splitting of Mo(CH2CHCH2)3(CH2CHCH)* into co-products Mo(CH2CHCH2)3* and CH2CHCH* on the (110) face of molybdenum
functional: harmonic transition-state theory on rev-vdW-DF2
remark: this method missed its lab check on barriers; the barrier may be far too high, as the path may not begin at the reactant's lowest pose; only an estimate, as no saddle converged
log10 of the forward rate constant in s⁻¹ (200 °C): -2.0
log10 of the forward rate constant in s⁻¹ (300 °C): 0.9
log10 of the forward rate constant in s⁻¹ (400 °C): 3.0
log10 of the backward rate constant in s⁻¹ (300 °C, per site at unit coverages): -3.0

reaction Mo(N(CH3)2)(NH)* → Mo(N(CH3)2)* + NH* on Mo/N-terminated β-Mo2N(001)
functional: harmonic transition-state theory on RPBE//rev-vdW-DF2
log10 of the forward rate constant in s⁻¹ (200 °C): -3.9
log10 of the forward rate constant in s⁻¹ (300 °C): -1.0
log10 of the forward rate constant in s⁻¹ (400 °C): 1.1
log10 of the backward rate constant in s⁻¹ (300 °C, per site at unit coverages): 6.2

the reaction SiH3OC(CH3)(CHC(CH3)(O))* → SiH2OC(CH3)(CHC(CH3)(O))* + H* on Rh(211)
functional: harmonic transition-state theory on optB88-vdW//rev-vdW-DF2
remark: the same calculation in rev-vdW-DF2 missed its lab check on barriers; a lower, chelated state may have been missed; it probably has a faster way to split; the saddle is mainly another motion than the bond's breaking
log10 of the forward rate constant in s⁻¹ (200 °C): 11.9
log10 of the forward rate constant in s⁻¹ (300 °C): 12.1
log10 of the forward rate constant in s⁻¹ (400 °C): 12.2

reaction AlHBr(a) → AlBr(a) + H(a) on Al-terminated γ-TiAl(110)
functional: harmonic transition-state theory on rev-vdW-DF2
remark: this method missed its lab check on barriers; no saddle was found on the path
log10 of the forward rate constant in s⁻¹ (200 °C): 12.9
log10 of the forward rate constant in s⁻¹ (300 °C): 13.1
log10 of the forward rate constant in s⁻¹ (400 °C): 13.1
log10 of the backward rate constant in s⁻¹ (300 °C, per site at unit coverages): 8.4

elementary step WOCl3* + * → WOCl2* + Cl* on tetragonal WSi2(112) with Si termination
functional: harmonic transition-state theory on rev-vdW-DF2
remark: this method missed its lab check on barriers; the surface itself rearranges
log10 of the forward rate constant in s⁻¹ (200 °C): 12.4
log10 of the forward rate constant in s⁻¹ (300 °C): 12.5
log10 of the forward rate constant in s⁻¹ (400 °C): 12.5

dissociation of adsorbed Al(C2H5)2Cl into adsorbed Al(C2H5)2 and Cl on the Al/Ni-terminated NiAl(110) surface
functional: harmonic transition-state theory on RPBE//rev-vdW-DF2
remark: no saddle was found on the path
log10 of the forward rate constant in s⁻¹ (200 °C): 10.0
log10 of the forward rate constant in s⁻¹ (300 °C): 10.7
log10 of the forward rate constant in s⁻¹ (400 °C): 11.2
log10 of the backward rate constant in s⁻¹ (300 °C, per site at unit coverages): 12.2
log10 of the reaction probability per collision from the gas (300 °C): -5.3

Al(CH3O)I2(ads) → Al(CH3O)I(ads) + I(ads) on Al-terminated Al3Ta(110)
functional: harmonic transition-state theory on r2SCAN+rVV10//rev-vdW-DF2
remark: the same calculation in rev-vdW-DF2 missed its lab check on barriers
log10 of the forward rate constant in s⁻¹ (200 °C): 6.7
log10 of the forward rate constant in s⁻¹ (300 °C): 7.7
log10 of the forward rate constant in s⁻¹ (400 °C): 8.4
log10 of the backward rate constant in s⁻¹ (300 °C, per site at unit coverages): 11.9
log10 of the reaction probability per collision from the gas (300 °C): 0.0

elementary step HN(CH3)2* → N(CH3)2* + H* on Si-terminated MoSi2(10-11) (hexagonal phase)
functional: harmonic transition-state theory on rev-vdW-DF2
remark: this method missed its lab check on barriers
log10 of the forward rate constant in s⁻¹ (200 °C): 5.6
log10 of the forward rate constant in s⁻¹ (300 °C): 6.9
log10 of the forward rate constant in s⁻¹ (400 °C): 7.9
log10 of the backward rate constant in s⁻¹ (300 °C, per site at unit coverages): 3.8
log10 of the reaction probability per collision from the gas (300 °C): -0.2

cyclo[C(CH2CH3)CH2CH2CH2CH]* to cyclo[C(CH2CH3)CH2CH2CHCH]* + H* over Ru/Si-terminated CsCl-type RuSi(110)
functional: harmonic transition-state theory on r2SCAN+rVV10//rev-vdW-DF2
remark: the same calculation in rev-vdW-DF2 missed its lab check on barriers
log10 of the forward rate constant in s⁻¹ (200 °C): 4.5
log10 of the forward rate constant in s⁻¹ (300 °C): 5.9
log10 of the forward rate constant in s⁻¹ (400 °C): 7.0
log10 of the backward rate constant in s⁻¹ (300 °C, per site at unit coverages): 7.5
log10 of the reaction probability per collision from the gas (300 °C): -3.5

the reaction AlH(CH3)2Cl* → AlH(CH3)2* + Cl* on Al-terminated Al3Ti(110)
functional: harmonic transition-state theory on RPBE//rev-vdW-DF2
log10 of the forward rate constant in s⁻¹ (200 °C): 10.8
log10 of the forward rate constant in s⁻¹ (300 °C): 11.2
log10 of the forward rate constant in s⁻¹ (400 °C): 11.4
log10 of the backward rate constant in s⁻¹ (300 °C, per site at unit coverages): 10.3

TiSi(210) surface reaction SiBr3I* → SiBr2I* + Br* (Si-terminated slab, cell edges b < c < a)
functional: harmonic transition-state theory on optB88-vdW//rev-vdW-DF2
remark: the same calculation in rev-vdW-DF2 missed its lab check on barriers; it probably has a faster way to split; no saddle, as the path falls straight to the products
log10 of the forward rate constant in s⁻¹ (200 °C): 13.0
log10 of the forward rate constant in s⁻¹ (300 °C): 13.1
log10 of the forward rate constant in s⁻¹ (400 °C): 13.1
log10 of the backward rate constant in s⁻¹ (300 °C, per site at unit coverages): -4.8
log10 of the reaction probability per collision from the gas (300 °C): 0.0

splitting of Si(CH3)2* into co-products SiCH3* and CH3* on the (0001) face of cobalt
functional: harmonic transition-state theory on rev-vdW-DF2
remark: this method missed its lab check on barriers
log10 of the forward rate constant in s⁻¹ (200 °C): 7.5
log10 of the forward rate constant in s⁻¹ (300 °C): 8.4
log10 of the forward rate constant in s⁻¹ (400 °C): 9.0
log10 of the backward rate constant in s⁻¹ (300 °C, per site at unit coverages): 6.5

CCHC(C)CHCHCC* → CCHCHC(C)CHC* + C* on Ru(0001)
functional: harmonic transition-state theory on RPBE//rev-vdW-DF2
log10 of the forward rate constant in s⁻¹ (200 °C): 5.4
log10 of the forward rate constant in s⁻¹ (300 °C): 6.7
log10 of the forward rate constant in s⁻¹ (400 °C): 7.7
log10 of the backward rate constant in s⁻¹ (300 °C, per site at unit coverages): 1.6

reaction Co(tmeda)(C2H4)Cl* → Co(tmeda)Cl* + C2H4* on Al/Co-terminated CoAl(110), tmeda: tetramethylethylenediamine
functional: harmonic transition-state theory on optB88-vdW//rev-vdW-DF2
remark: the same calculation in rev-vdW-DF2 missed its lab check on barriers; a pose with a barely broken bond is lower
log10 of the forward rate constant in s⁻¹ (200 °C): 7.8
log10 of the forward rate constant in s⁻¹ (300 °C): 8.9
log10 of the forward rate constant in s⁻¹ (400 °C): 9.7

splitting of CHCCHCHC* into co-products CHCCH* and CHC* on the (111) face of copper
functional: harmonic transition-state theory on RPBE//rev-vdW-DF2
log10 of the forward rate constant in s⁻¹ (200 °C): -5.1
log10 of the forward rate constant in s⁻¹ (300 °C): -1.7
log10 of the forward rate constant in s⁻¹ (400 °C): 0.7
log10 of the backward rate constant in s⁻¹ (300 °C, per site at unit coverages): 7.3

CH2NH* → CH2* + NH* on TiSi2(021) (C49, Si-term., a < c < b)
functional: harmonic transition-state theory on RPBE//rev-vdW-DF2
remark: the surface itself rearranges
log10 of the forward rate constant in s⁻¹ (200 °C): 4.8
log10 of the forward rate constant in s⁻¹ (300 °C): 6.4
log10 of the forward rate constant in s⁻¹ (400 °C): 7.5

SiH2I2(ads) → SiH2I(ads) + I(ads) on Si-terminated Mo3Si(110)
functional: harmonic transition-state theory on optB88-vdW//rev-vdW-DF2
remark: the same calculation in rev-vdW-DF2 missed its lab check on barriers; it probably has a faster way to split
log10 of the forward rate constant in s⁻¹ (200 °C): 10.9
log10 of the forward rate constant in s⁻¹ (300 °C): 11.2
log10 of the forward rate constant in s⁻¹ (400 °C): 11.4
log10 of the backward rate constant in s⁻¹ (300 °C, per site at unit coverages): 7.5
log10 of the reaction probability per collision from the gas (300 °C): 0.0

CH2CHCH2* → CH2CHCH* + H* on Ir(211)
functional: harmonic transition-state theory on rev-vdW-DF2
remark: this method missed its lab check on barriers
log10 of the forward rate constant in s⁻¹ (200 °C): 7.5
log10 of the forward rate constant in s⁻¹ (300 °C): 8.4
log10 of the forward rate constant in s⁻¹ (400 °C): 8.9
log10 of the backward rate constant in s⁻¹ (300 °C, per site at unit coverages): 7.2

Ta(NH)Cl* → TaCl* + NH* on the N-terminated ε-TaN(10-11) surface
functional: harmonic transition-state theory on RPBE//rev-vdW-DF2
remark: the saddle has no imaginary mode on a rigid slab
log10 of the forward rate constant in s⁻¹ (200 °C): 2.8
log10 of the forward rate constant in s⁻¹ (300 °C): 4.5
log10 of the forward rate constant in s⁻¹ (400 °C): 5.7
log10 of the backward rate constant in s⁻¹ (300 °C, per site at unit coverages): 7.3

dissociation of adsorbed CH2OH into adsorbed HCHO and H on the N/Ti-terminated TiN(100) surface
functional: harmonic transition-state theory on r2SCAN+rVV10//rev-vdW-DF2
remark: the same calculation in rev-vdW-DF2 missed its lab check on barriers
log10 of the forward rate constant in s⁻¹ (200 °C): 6.7
log10 of the forward rate constant in s⁻¹ (300 °C): 7.7
log10 of the forward rate constant in s⁻¹ (400 °C): 8.4
log10 of the backward rate constant in s⁻¹ (300 °C, per site at unit coverages): 5.8

reaction AlH(Cp)* → AlH* + (Cp)* on Al-terminated RuAl(100)
functional: harmonic transition-state theory on r2SCAN+rVV10//rev-vdW-DF2
remark: the same calculation in rev-vdW-DF2 missed its lab check on barriers; DFT didn't follow the whole path
log10 of the forward rate constant in s⁻¹ (200 °C): 6.9
log10 of the forward rate constant in s⁻¹ (300 °C): 7.9
log10 of the forward rate constant in s⁻¹ (400 °C): 8.6
log10 of the backward rate constant in s⁻¹ (300 °C, per site at unit coverages): 9.2

splitting of CNC(CH2)NC* into co-products CNCNC* and CH2* on the (111) face of nickel
functional: harmonic transition-state theory on r2SCAN+rVV10//rev-vdW-DF2
remark: the same calculation in rev-vdW-DF2 missed its lab check on barriers
log10 of the forward rate constant in s⁻¹ (200 °C): -5.2
log10 of the forward rate constant in s⁻¹ (300 °C): -2.1
log10 of the forward rate constant in s⁻¹ (400 °C): 0.1
log10 of the backward rate constant in s⁻¹ (300 °C, per site at unit coverages): 9.0

elementary step H2O(ads) + I(ads) → HI(ads) + OH(ads) on the Si-terminated (111) surface of CoSi2
functional: harmonic transition-state theory on rev-vdW-DF2
remark: this method missed its lab check on barriers; no saddle, and the path may rise further
log10 of the forward rate constant in s⁻¹ (200 °C, per site at unit coverages): 6.5
log10 of the forward rate constant in s⁻¹ (300 °C, per site at unit coverages): 7.5
log10 of the forward rate constant in s⁻¹ (400 °C, per site at unit coverages): 8.2
log10 of the backward rate constant in s⁻¹ (300 °C, per site at unit coverages): 12.4

SiH3Cl(ads) → SiH3(ads) + Cl(ads) on Si-terminated NiSi2(111)
functional: harmonic transition-state theory on RPBE//rev-vdW-DF2
remark: the reactant is unbound in this method, so this means little
log10 of the forward rate constant in s⁻¹ (200 °C): 3.6
log10 of the forward rate constant in s⁻¹ (300 °C): 5.0
log10 of the forward rate constant in s⁻¹ (400 °C): 5.9